First-principles data

DFT-LDA predicts that a freestanding sheet of hafnium nitride bromide (HfNBr) has an ionization potential of 6.22 eV.